Simulation summary

compound  space group  system  theory  remark  result
In$_{5}$GaAs$_{2}$Sb$_{4}$  Pm, no. 6  neutral In vacancy (site 2 of 5), periodic cell with 24 atoms  BEEF-vdW  -  density of states within about 0.4 eV of the Fermi level 0.450 states/eV per atom
(10$\bar{1}$1)-oriented Mg$_{8}$ScPt$_{6}$ surface  R$\bar{3}$, no. 148  film 12.3 angstroms in thickness  GGA-PBEsol  -  density of states within about 0.2 eV of the Fermi level 0.404 states/eV per atom
MgCd$_{4}$Te$_{5}$  R3m, no. 160  Se replacing Te (site 5 of 5), substituted fraction x = 1/20  HISS  -  calculated widest gap near the Fermi level 2.017 eV; calculated gap between filled and empty levels 2.017 eV
SrTeO$_{4}$  C2/c, no. 15  -  LDA  doubtful  hole mass (harmonic mean over directions) 2.604 m_e
VOF3  Cmc21  sheet, 1 layer  rVV10  -  electron affinity 6.96 eV
Au  Im$\bar{3}$m, no. 229  Y at a substitutional site, substituted fraction x = 1/32  r²SCAN+SOC  -  density of states within about 0.4 eV of the Fermi level 0.271 states/eV per atom
Al$_{2}$Co$_{2}$Ni$_{2}$CuAg  Cmmm, no. 65  -  HSE06  doubtful  energy of mixing from AlCoNiCu and AlCoNiAg in the Pmmm structure 8.165 meV/atom
ScTaO$_{4}$  Pmn2$_{1}$, no. 31  -  HISS+SOC  -  calculated smallest direct gap 6.786 eV
RuAl$_{3}$  P4$_{2}$/mnm, no. 136  In replacing Al (9-fold site), substituted fraction x = 1/24  r²SCAN  -  substitution energy 0.73 eV
CsRb$_{3}$Pd$_{2}$H$_{8}$  P$\bar{4}$, no. 81  -  SCAN  doubtful: it includes the strain energy of another functional's geometry  energy of mixing from Cs2PdH4 and Rb2PdH4 in the P42/mnm structure 3.169 meV/atom
Ti$_{4}$Al$_{7}$Ge  C2, no. 5  far configuration  HSE06  -  density of states within about 0.4 eV of the Fermi level 0.377 states/eV per atom
CrRhPt$_{4}$  Cm, no. 8  -  GGA-PBEsol  -  density of states within about 0.4 eV of the Fermi level 1.355 states/eV per atom; spin polarisation near the Fermi level 21.80 %; largest spin moment on one atom 1.307 μB
Ti$_{2}$Sn$_{3}$Se$_{10}$  P$\bar{1}$, no. 2  Al replacing Sn (site 2 of 2), substituted fraction x = 1/6  HSE06+D3(BJ)  -  density of states within about 0.4 eV of the Fermi level 0.252 states/eV per atom
(001)-oriented K$_{2}$MgGeSe$_{4}$ surface  I$\bar{4}$2m, no. 121  film 10.0 angstroms in thickness  GGA-PBEsol  -  surface energy 0.77 J/m2
NaBiW$_{2}$O$_{8}$  C2/m, no. 12  -  r²SCAN  -  formation energy -2.17 eV/atom
(100)-oriented PbSn$_{2}$Te$_{3}$ surface  Immm, no. 71  film 9.0 angstroms in thickness  HSEsol+SOC  -  ionization energy 4.76 eV
(11$\bar{2}$0)-oriented MnPtAl surface  P6$_{3}$/mmc, no. 194  film 6.4 angstroms in thickness  GGA-PBEsol  -  net magnetic moment 1.24 μB/atom
PbCO$_{3}$  R32, no. 155  -  GGA-PBEsol  doubtful  mean electron effective mass 0.90 m_e
BiF3  Cmcm  (001) surface, 10.9 Å film  PET-MAD-S 1.6 (machine-learned potential)  -  surface energy 0.44 J/m2
wolframite-type InVO$_{4}$  P2/c, no. 13  Fe replacing vanadium, substituted fraction x = 1/4  TASK  -  net spin moment of the cell 2.996 μB; largest spin moment on one atom 2.715 μB
RbCrC$_{2}$O$_{6}$  R$\bar{3}$, no. 148  -  r²SCAN  -  largest spin moment on one atom 2.591 μB
Ta3NbIr8  P1  -  LDA  -  calculated band gap 0.00 eV
(10$\bar{1}$0)-oriented Sc$_{3}$Ru$_{3}$Ge$_{2}$Si surface  P$\bar{6}$2m, no. 189  film 12.0 angstroms in thickness  HSE06  -  density of states within about 0.2 eV of the Fermi level 0.259 states/eV per atom
La2Y2Sn2O  I4/mmm  neutral O interstitial, 35-atom cell, from the pure elements  MS0  doubtful: it includes the strain energy of another functional's geometry  formation energy -4.98 eV